First-principles data

compound; symmetry; functional; result
cubic Cs2Se (cesium selenide); Fm-3m; DFT (r2SCAN); "lowest optical-branch frequency at the BZ center (negative for an imaginary mode) 58.03 cm^-1; Tr(κL)/3 at 300 K 1.213 W/mK; isotopically pure lattice thermal conductivity κ_pure at 300 K, averaged over x, y and z 1.214 W/mK"
trigonal Zn5BeS4Te2; P3m1; DFT (r2SCAN); conduction-band effective mass 0.19 m_e